Calculated properties

With rev-vdW-DF2, we obtain for the band of the O-H stretch of weakly hydrogen-bonded OH bonded to Hf and Si (one mode per cell) at the reacting site after the step Hf-O-H* + ZrCl4 → Hf-O-ZrCl3* + HCl (earlier: HfCl4 binds at O-H and loses Cl as HCl, then H2O replaces the grafted group's Cl with OH, releasing HCl (three times)) on hydroxylated α-cristobalite SiO2(101) (single silanols, 4.9 OH/nm²) (cell area 1.6 nm²) (remark: not checked against measurements; the product may have lower forms) an infrared intensity per cell for polarization perpendicular to the surface of 5.3 km/mol.

Calculations on the band of the antisymmetric Si-Cl stretch of Cl bonded to Si (one mode per cell) at the reacting site after the step SiH2Cl2(g) → SiHCl2* + H* (at the two atoms of one dimer (bare Si and bare Ge)) on clean (2 × 1) Si(001) surface (cell area 2.4 nm²) with r2SCAN+rVV10 (remark: not checked against measurements; this method's intensities are noisy on Si and Ge, and weak ones by twofold or more; the product may have lower forms) yield an infrared intensity per cell for polarization perpendicular to the surface of 1.0 km/mol.